First-principles data

tantalum pentoxide (Ta2O5) (space group Cmmm) (under uniaxial strain of +3% in the [001] direction) was studied in HSE06@PBE, where its computed band gap equals 3.80 eV. In the lab, unstrained Ta2O5 (phase not stated) shows a band gap of 3.9 eV.